{"compound": "thermal ALD of CuAl2 on Al/Cu-terminated θ-CuAl2(101) from Cu(hfac)2, then AlH3(N(CH3)3)", "system": "doses: 10 Pa for 2 s then 100 Pa for 10 s, with 5 s purges, hfac: hexafluoroacetylacetonate", "method": "a mean-field microkinetic model on r2SCAN+rVV10//rev-vdW-DF2 (worse than guessing on published processes)", "remark": "this model missed its lab check; the precursor already loosens a ligand as it lands; the model has no sink for the precursor's carbon, so any that stays limits growth; saturation is unsure, as dense layers rebuild the surface; the cycles deposit an excess of the co-reactant's metal, off the film's composition, with solid Al2O3 favoured; the co-reactant alone keeps depositing its own metal; not yet steady", "net Al growth per cycle (400 °C) [atoms/nm²]": 1e+07, "net Cu growth per cycle (400 °C) [atoms/nm²]": 0.20}